Calculated properties

When Pt on the vanadium site (Pt_V) in V2N (P-31m, no. 162) is calculated with r²SCAN, the QTAIM atomic charge q(Pt) is -0.75 e, the local magnetic moment on Pt is 0 Bohr magnetons, the relaxation volume is 4.9 Å3, the shortest Pt-N interatomic distance is 2.10 Å and the shortest Pt-V interatomic distance is 2.62 Å.
We ran r²SCAN on a Pt interstitial (Pt_i) in Ta2C (P-3m1, no. 164) and found that its QTAIM atomic charge q(Pt) is -1.97 e, its local magnetic moment on Pt is 0 Bohr magnetons, its relaxation volume is 21.4 Å3 and its shortest Pt-Ta interatomic distance is 2.34 Å.
When interstitially incorporated Pt in amorphous Zr41Si11N48 (largest interstitial voids as initial sites, relaxed, arithmetic mean over sites) is calculated with r²SCAN (remark: a learned potential made the glass), the Bader charge of Pt at its equilibrium site is -1.44 e, the VB(Pt), relaxed site is 25.9 Å3, the local magnetic moment of Pt in the relaxed position is 0 Bohr magnetons and the separation of the platinum atom from its closest neighbor in the relaxed state is 2.38 Å.
We ran r2SCAN on r2SCAN+rVV10 geometries on a surface Pt atom (bonded to 9 Pt, and to Si of the adsorbate; 0.1 Å above the adsorbate-free surface's top heavy atom) beside reacted Si2H6 (split into 2 × SiH (on Pt) and 4 × H (on Pt)) on bare Pt(111) slab (surface coverage 0.94 nm⁻²) (remark: other products may be lower) and found that its atoms-in-molecules (AIM) charge on Pt in the ground state is -0.51 e and its Bader charge of Pt with the core hole (hole charge included) is -0.38 e.
We ran r²SCAN on an extra Pt atom in amorphous W64B20N16 (relaxed from the largest voids, mean over sites) (remark: a learned potential made the glass) and found that its Bader charge of Pt at its equilibrium site is -1.07 e, its VB(Pt), relaxed site is 18.4 Å3, its local magnetic moment of Pt in the relaxed position is 0 Bohr magnetons and its separation of the platinum atom from its closest neighbor in the relaxed state is 2.21 Å.
When Pt diffusion by exchange with a vacancy in ZrSi2 (Cmcm, no. 63) (replacing Zr, paired with a vacancy on the Zr sublattice, axis lengths c < a < b) is calculated with r²SCAN, the net atomic charge of Pt from Bader analysis, lowest-energy state is -2.64 e, the Pt magnetic moment in the lowest-energy configuration is 0 Bohr magnetons, the ground-state relaxation volume is 3.1 Å3, the shortest Pt-Si distance in the lowest-energy state is 2.31 Å and the shortest Pt-Zr distance in the lowest-energy state is 2.91 Å.
When Pt hopping between interstitial positions in Ta4N3 (I4/mmm, no. 139) (vacancy-ordered B1 superstructure) is calculated with r²SCAN, the Bader charge on Pt at the saddle point is -1.37 e, the μ(Pt) at the transition state is 0 Bohr magnetons, the relaxation volume ΔV_rel at the transition state is 24.3 Å3, the minimum Pt-Ta distance at the transition state is 2.28 Å and the minimum Pt-N distance at the transition state is 2.48 Å.